Calculated properties

Y2Ni3TlGe4 (P-4m2)
functional: HSE06 hybrid DFT
density of states within about 0.4 eV of the Fermi level: 0.295 states/eV per atom